When F as an interstitial at the interface of TiC(111) on 4H-SiC(000-1) (0.76×10¹⁴ per cm²) is calculated with r2SCAN (remark: an idealized interface; this method failed its lab check on Si and Ge), the n-type SBH modulation by the interfacial dopant, relative to the undoped contact is 0.18 eV.